Crystal; Space group; System; Theory; Remark; Result
Sr3V0.5Ru1.5O7; I4/mmm, tetragonal; random solid solution; r²SCAN+U; -; "⟨dNN(V–O)⟩ 1.94 angstrom; ⟨dNN(Ru–O)⟩ 1.98 angstrom"
NiMgV2O7; P21/c; random alloy; r²SCAN+U; -; "⟨dNN(Ni–O)⟩ 2.06 angstrom; ⟨dNN(Mg–O)⟩ 2.08 angstrom"
Ni0.375Zn0.625WO4; P2/c, monoclinic; random solid solution; r²SCAN+U; -; "⟨dNN(Ni–O)⟩ 2.07 angstrom; ⟨dNN(Zn–O)⟩ 2.10 angstrom"
Sc0.5Ti0.5N; Fm-3m, cubic; random solid solution; DFT (r2SCAN); Its Ti was calculated without spin, though such an ion may have a moment. In our three tests the state with spin was the lower, so these values may be a wrong state's; "⟨dNN(Sc–N)⟩ 2.20 angstrom; ⟨dNN(Ti–N)⟩ 2.15 angstrom"